r2SCAN+rVV10 predicts that B at the CSL interface of Mo(110) with two graphene layers (most stable interstitial site, one solute atom per 1.12 nm², matched at 16:22 surface cells, rotated by 6.2°, graphene strained by -0.1% and -2.6%) (remark: not checked against measurements; an idealized interface, with no sites tried inside the graphene) has a solute binding energy relative to an interstitial site in bulk Mo, negative if bound of -2.15 eV.